amorphous In-Ga-O with In:Ga = 1:2, O atom (bonded to 1 In and 2 Ga; 3.87 Å from the defect) at interstitial H (charge +1; as a hydroxyl; nearest metals Ga at 2.5 Å, Ga at 2.6 Å, Ga at 2.8 Å, Ga at 2.9 Å and In at 3.1 Å) by r2SCAN (remark: not checked against measurements; a learned potential made the glass; includes a lasting rearrangement of the glass; without the cell's charged background, about 0.2 eV higher per unit of positive charge; with the core hole its sign may differ) -> initial-state O 1s binding-energy shift (relative to its element's mean in the defect-free film) -0.20 eV, initial-state O 1s binding-energy shift (relative to the same atom without the defect) 0.46 eV
amorphous In-Ga-Zn oxide (In:Ga:Zn = 3:2:1), O atom (neighbours Ga at 1.97 Å (which has 4 O), Zn at 1.99 Å (4 O), In at 2.18 Å (5 O), In at 2.22 Å (6 O); 2.63 Å from the defect) at an O vacancy holding one H (charge +1; as H on metal; the missing O was bonded to 1 In, 1 Ga and 1 Zn; nearest metals Ga at 1.7 Å, In at 2.0 Å, Zn at 3.2 Å, Ga at 3.2 Å and In at 3.7 Å) by r2SCAN (remark: not checked against measurements; a learned potential made the glass; includes a lasting rearrangement of the glass; without the cell's charged background, about 0.2 eV higher per unit of positive charge; with the core hole its sign may differ) -> initial-state O 1s binding-energy shift (relative to its element's mean in the defect-free film) 0.59 eV, initial-state O 1s binding-energy shift (relative to the same atom without the defect) 0.56 eV